| Formula | Space group | Method | Formation energy per atom [eV/atom] |
|---|---|---|---|
| Ga4B2N4AsP | Cm | RPA@r2SCAN | -0.4 |